Computed values

crystal; functional; remark; result
BaS(100) [Fm3̄m]/Ca₄Sb₂O(001) [I4/mmm] interface; r2SCAN+rVV10; -; "interface separation energy 1.06 J/m^2; minimum distance across the interface d_min 2.87 Å; interface dipole -1.14 eV"
TiO₂(112) [I4₁/amd]/SrTiO₃(100) [Pm3̄m] interface; r2SCAN+rVV10; -; "interface separation energy 1.53 J/m^2; minimum distance across the interface d_min 1.84 Å; interface dipole 1.26 eV"
Pm-3m TbZn(110) on P63mc GaN(11-20); r2SCAN+rVV10; this method failed a lab check: work of separation; interface separation energy 2.27 J/m^2
BN(0001) [P6₃/mmc]/LaAsTe(101) [Pnma] interface; r2SCAN+rVV10; -; "interface separation energy 0.279 J/m^2; minimum distance across the interface d_min 3.26 Å; interface dipole -0.662 eV"
HfGe₂(010) [Cmcm]/InF₃(101̄4) [R3̄c] interface, fit 2; r2SCAN+rVV10; this method failed a lab check: work of separation; interface separation energy 2.01 J/m^2
BP(110) [F4̄3m]/La₂Zr₂O₇(110) [Fd3̄m] interface; r2SCAN+rVV10; -; "interface separation energy 0.707 J/m^2; minimum distance across the interface d_min 1.42 Å; interface dipole 1.64 eV"
film of Rh(001) on Li₂O(111) (antifluorite structure); r2SCAN+rVV10; this method failed a lab check: a work of adhesion's change between two substrates; "work of interfacial separation per unit area 1.06 J/m^2; Wad (capped at 2γ_metal) 1.06 J/m^2; Young–Dupré contact angle 131 deg"
ZnTe(111)A [F4̄3m]/Zn₂SiO₄(213̄1) [R3̄] interface, fit 2; r2SCAN+rVV10; -; "interface separation energy 0.839 J/m^2; minimum distance across the interface d_min 1.96 Å; interface dipole -0.547 eV"
Ag₂SiS₃(001) [P2₁/c]/AlP(110) [F4̄3m] interface; r2SCAN+rVV10; -; "interface separation energy 0.624 J/m^2; minimum distance across the interface d_min 2.36 Å; interface dipole -0.169 eV"
BaZrO₃(100) [Pm3̄m]/BaSnO₃(100) [Pm3̄m] interface; r2SCAN+rVV10; -; "interface separation energy 3.04 J/m^2; minimum distance across the interface d_min 2.05 Å; interface dipole -2.02 eV"
Sb₂Te(0001) [P3̄m1]/PdP₂O₆(210) [Pmna] interface; r2SCAN+rVV10; this method failed a lab check: work of separation; interface separation energy 0.826 J/m^2
CaO₂H₂(0001) [P3̄m1]/ZrO₂(111) [Fm3̄m] interface; r2SCAN+rVV10; -; "interface separation energy 0.542 J/m^2; minimum distance across the interface d_min 1.56 Å; interface dipole -2.55 eV"
Ca(100) [Fm3̄m]/Mo(100) [Im3̄m] interface, fit 3; r2SCAN+rVV10; -; "interface separation energy 1.84 J/m^2; minimum distance across the interface d_min 2.89 Å; Φ(Ca) − Φ(Mo) -1.16 eV"
Al(111) [Fm3̄m]/CaZnF₄(112) [I4₁/a] interface; r2SCAN+rVV10; this method failed a lab check: work of separation; interface separation energy 0.739 J/m^2
R-3m BaTiF6(11-20) on R-3 BaSnF6(11-20); r2SCAN+rVV10; -; "interface separation energy 0.781 J/m^2; minimum distance across the interface d_min 2.69 Å; interface dipole 0.0815 eV"
TiN(100) [Fm3̄m]/TiC(100) [Fm3̄m] interface; r2SCAN+rVV10; -; "interface separation energy 4.15 J/m^2; minimum distance across the interface d_min 2.09 Å; Φ(TiN) − Φ(TiC) -1.60 eV"
Ni₃B(001) [Pnma]/GaN(101̄0) [P6₃mc] interface; r2SCAN+rVV10; this method failed a lab check: work of separation; interface separation energy 3.40 J/m^2
film of Cu₃Au(111) on TeO₂(101) (paratellurite structure); r2SCAN+rVV10; this method failed a lab check: a work of adhesion's change between two substrates; "work of interfacial separation per unit area 0.760 J/m^2; Wad (capped at 2γ_metal) 0.761 J/m^2; Young–Dupré contact angle 122 deg"
BaAg₅(0001) [P6/mmm]/CaF₂(111) [Fm3̄m] interface; r2SCAN+rVV10; this method failed a lab check: work of separation; interface separation energy 0.415 J/m^2
R-3m NaInSe2(10-11) on R-3m RbTmS2(0001); r2SCAN+rVV10; -; "interface separation energy 0.828 J/m^2; minimum distance across the interface d_min 2.68 Å; interface dipole 2.52 eV"
F-43m CuI(100) on Pna21 CdP2(100); r2SCAN+rVV10; -; "interface separation energy 0.505 J/m^2; minimum distance across the interface d_min 2.19 Å; interface dipole 0.848 eV"
YAlO₃(100) [Pnma]/Ba₃SiO₅(112) [I4/mcm] interface; r2SCAN+rVV10; -; "interface separation energy 1.03 J/m^2; minimum distance across the interface d_min 2.13 Å; interface dipole 2.05 eV"
P4/nmm CaHI(001) on I4/mmm Ba3In2O6(001); r2SCAN+rVV10; -; "interface separation energy 0.277 J/m^2; minimum distance across the interface d_min 3.74 Å; interface dipole -0.0235 eV"
AlF₃(101̄1) [R3̄c]/Ge₂ON₂(110) [Cmc2₁] interface, fit 2; r2SCAN+rVV10; -; "interface separation energy 1.03 J/m^2; minimum distance across the interface d_min 1.79 Å; interface dipole 2.93 eV"